{"compound": "C2CaHf3MgO3", "space_group": "R3m", "method": "r²SCAN", "shear modulus [GPa]": 118, "Young's modulus [GPa]": 292}
{"compound": "α-sodium molybdate", "method": "r²SCAN", "shear modulus [GPa]": 33, "Young's modulus [GPa]": 85}